Simulation summary

r2SCAN+rVV10 run on one Al atom on free-standing monolayer 1H-MoS2 with two S vacancies, one in each face and as close as they can be, at the transition state for passing through finished: distance from the sheet's mid-plane = 1.27 Å, q_Bader(Al) = 1.33 e, Al magnetic moment (Hirshfeld) = 0.01 μ_B, total spin moment M_tot = 1 μ_B, closest Al–S distance = 2.37 Å, closest Al–Mo distance = 2.47 Å
r2SCAN+rVV10 run on one Ru atom on free-standing monolayer 1H-WSe2 with a vacancy of one W and all its six Se neighbours, where it lands (remark: this method missed its lab check) finished: distance from the sheet's mid-plane = 0.00 Å
r2SCAN+rVV10 run on single helium atom on a pristine suspended single-layer 1H-WS2 membrane, in its well within the opening finished: distance from the midplane of the sheet = 0.00 Å, q_Bader(He) = -0.09 e, minimum guest-to-sheet helium–tungsten distance r_min = 1.69 Å, pore dilation (average lateral displacement of the closest sheet atoms away from the guest species) = 0.24 Å, maximum displacement d_max of any atom in the sheet = 0.24 Å, net spin magnetic moment μ_s = 0.00 μ_B
r2SCAN+rVV10 run on single Hf atom on free-standing graphene with a six-atom vacancy (one ring removed) whose 6 edge atoms are substituted by N, where it lands (remark: this method missed its lab check) finished: distance from the sheet's mid-plane = 0.00 Å